{"compound": "HfNb2AlC4", "space_group": "No. 47", "method": "PET-OMAD-S (machine-learned potential)", "lowest optical phonon at the zone centre (negative if imaginary) [cm⁻¹]": 144.8}
{"compound": "Heusler TiCo2Al", "space_group": "No. 225", "system": "-1% [110] uniaxial strain", "method": "r2SCAN meta-GGA", "lowest optical phonon at the zone centre (negative if imaginary) [cm⁻¹]": 236.1}
{"compound": "wurtzite CdO", "space_group": "P63mc", "method": "r2SCAN meta-GGA", "lowest optical phonon at the zone centre (negative if imaginary) [cm⁻¹]": 58.74, "lattice thermal conductivity along the c axis at 300 K [W/(m K)]": 19.91}
{"compound": "Hf5Ni", "space_group": "No. 123", "method": "DFT (PBEsol)", "lowest optical phonon at the zone centre (negative if imaginary) [cm⁻¹]": 50.88}
{"compound": "Y2AsN", "space_group": "No. 123", "system": "pressurized to 10 GPa", "method": "DFT (PBEsol)", "lowest optical phonon at the zone centre (negative if imaginary) [cm⁻¹]": -136.6}
{"compound": "LaMnSi3", "space_group": "No. 107", "method": "r2SCAN meta-GGA", "lowest optical phonon at the zone centre (negative if imaginary) [cm⁻¹]": 138.2}
{"compound": "SnGe4Si", "space_group": "No. 44", "system": "pressurized to 4.5 GPa", "method": "DFT-LDA", "lowest optical phonon at the zone centre (negative if imaginary) [cm⁻¹]": 57.96}
{"compound": "SrNiH6", "space_group": "No. 166", "method": "MACE-MPA-0 (machine-learned potential)", "lowest optical phonon at the zone centre (negative if imaginary) [cm⁻¹]": 79.30}
{"compound": "ordered In0.4Ga0.6As", "space_group": "No. 119", "method": "r2SCAN meta-GGA", "lowest optical phonon at the zone centre (negative if imaginary) [cm⁻¹]": 46.66}
{"compound": "Hf3STe3Se2", "space_group": "No. 1", "method": "rVV10", "lowest optical phonon at the zone centre (negative if imaginary) [cm⁻¹]": 51.95}
{"compound": "Nb3Cu2", "space_group": "No. 139", "system": "pressurized to 4 GPa", "method": "MACE-MPA-0 (machine-learned potential)", "lowest optical phonon at the zone centre (negative if imaginary) [cm⁻¹]": 101.6}
{"compound": "Rh2ZnIn", "space_group": "No. 123", "system": "+1% (110) biaxial strain", "method": "r2SCAN meta-GGA", "lowest optical phonon at the zone centre (negative if imaginary) [cm⁻¹]": 122.2}
{"compound": "ordered Sc0.6Al0.4N", "space_group": "No. 166", "system": "+3% (0001) biaxial strain", "method": "DFT (PBEsol)", "lowest optical phonon at the zone centre (negative if imaginary) [cm⁻¹]": 114.7}
{"compound": "MgCdSc8Zr2", "space_group": "I4/mmm", "system": "+1.6% biaxial strain in the (110) plane, other dimensions held", "method": "DFT (PBEsol)", "lowest optical phonon at the zone centre (negative if imaginary) [cm⁻¹]": 67.49}
{"compound": "Pb2Sb2STe4", "space_group": "No. 160", "method": "DFT-LDA", "lowest optical phonon at the zone centre (negative if imaginary) [cm⁻¹]": 21.93}
{"compound": "MgTiZnGa", "space_group": "No. 47", "method": "DFT (PBEsol)", "lowest optical phonon at the zone centre (negative if imaginary) [cm⁻¹]": 128.7}
{"compound": "tetragonal barium molybdate(VI)", "method": "DFT (PBEsol)", "lowest optical phonon at the zone centre (negative if imaginary) [cm⁻¹]": 74.81, "mean lattice thermal conductivity at 300 K [W/(m K)]": 2.294, "lattice thermal conductivity across the c axis at 300 K [W/(m K)]": 2.415, "lattice thermal conductivity along the c axis at 300 K [W/(m K)]": 2.053, "mean lattice thermal conductivity at 300 K with a single isotope of each element [W/(m K)]": 2.309}
{"compound": "Zr2HfNbSe8", "space_group": "No. 12", "system": "+2% (100) biaxial strain, out-of-plane dimension fixed", "method": "rVV10", "lowest optical phonon at the zone centre (negative if imaginary) [cm⁻¹]": 51.16}
{"compound": "δ-AuSn", "space_group": "P63/mmc", "method": "rev-vdW-DF2", "lowest optical phonon at the zone centre (negative if imaginary) [cm⁻¹]": 47.89}
{"compound": "Cd2MgSTe2", "space_group": "No. 119", "method": "PET-OMAD-S+D3(BJ) (machine-learned potential)", "lowest optical phonon at the zone centre (negative if imaginary) [cm⁻¹]": 29.24, "mean lattice thermal conductivity at 300 K [W/(m K)]": 3.287, "lattice thermal conductivity across the c axis at 300 K [W/(m K)]": 3.698, "mean lattice thermal conductivity at 300 K with a single isotope of each element [W/(m K)]": 3.345}
{"compound": "AlSn3Cu2", "space_group": "No. 42", "system": "-3.6% [010] uniaxial strain", "method": "DFT (PBEsol)", "lowest optical phonon at the zone centre (negative if imaginary) [cm⁻¹]": 72.31}
{"compound": "BaMgS2", "space_group": "Cmcm", "method": "SOGGA", "lowest optical phonon at the zone centre (negative if imaginary) [cm⁻¹]": -49.33}
{"compound": "ScNiSn", "space_group": "No. 216", "method": "HSE06 hybrid DFT", "lowest optical phonon at the zone centre (negative if imaginary) [cm⁻¹]": 161.7}
{"compound": "alpha-ditantalum carbide", "space_group": "No. 164", "system": "shear strain of +2.4% between the [11-20] and [1-100] directions", "method": "r2SCAN meta-GGA", "lowest optical phonon at the zone centre (negative if imaginary) [cm⁻¹]": 118.4}